- magnesium arsenide in No. 137: r2SCAN+rVV10 modulus of rigidity (G) 25 GPa, Young's modulus E 66 GPa
- Zr₅Y₂Li₃N₉ in No. 160: GGA-PBEsol ΔE_f -1.59 eV/atom
- Zr₆AlNaN₈ in No. 156: GGA-PBEsol volume 12.0 Å³ per atom
- Zr₂NdLaO₇ in No. 74: r2SCAN meta-GGA theoretical density 6.16 g/cc, energy above the convex hull of competing phases 1 meV/atom
- Nb6Bi2O in P-4m2: r2SCAN+rVV10 modulus of rigidity (G) 59 GPa, Young's modulus E 158 GPa
- NbMoN2 in P-6m2: r2SCAN meta-GGA magnetization M 0.00 μ_B/atom
- Sn₆ZnMg₅Sb₁₂ in No. 82: HSE06 hybrid DFT calculated band-gap energy 0.84 eV
- VLiK₂O₄ in No. 19: GGA-PBEsol ΔE_f -2.28 eV/atom
- KIn2PTe2 in P-4m2, temperature: 300, mass of: K, mass: 6.9: Boltzmann equation in r2SCAN+rVV10, with K's mass set to 6.9 share of κ_lat due to interband phonon tunnelling at 300 K (r2SCAN, Boltzmann equation, mass substitution on one element) 2.00 %, 4-phonon to total scattering rate ratio τ_4ph⁻¹/τ_tot⁻¹ for heat-carrying modes with one element's mass rescaled (phonon BTE, r2SCAN, 300 K) 15.7 %, κ-weighted median phonon MFP at 300 K with mass substitution on one element (Boltzmann transport, r2SCAN meta-GGA) 28.2 nm, κ_ph,a (300 K, r2SCAN BTE, modified mass for one atomic species) 4.11 W/(m·K), κ_L along b at 300 K (r2SCAN, phonon BTE, modified mass for one element) 4.11 W/(m·K), κ_ph ∥ c (300 K, phonon BTE, DFT-r2SCAN, modified mass for one element) 1.43 W/(m·K)
- CaMg2Sn2 in P-3m1: r2SCAN+rVV10 magnetization M 0.00 μ_B/atom
- Al₅CuMo₂ in No. 115: revTPSS magnetization M 0.00 μ_B/atom
- InLi₂Sb in No. 225, (100) face: r2SCAN+rVV10 E_surf 0.44 J m⁻²